First-principles data

compound & symmetry & theory & result \\
\hline
Ga₃AuSc₃Si₂ & P-62m, #189 & r2SCAN-L & E_form -0.56 eV atom⁻¹ \\
Ag₂V₃ & I4/mmm, #139 & HSE06 & density of states within about 0.2 eV of the Fermi energy 0.499 states/eV per atom \\
SnRbH & P2₁/m, #11 & PBEsol+SOC & lowest zone-center optical phonon frequency (negative if imaginary) 59.95 cm⁻¹ \\
BaSrNI & P-3m1, #164 & vdW-DF-cx & V/N 28.4 Å³ per atom \\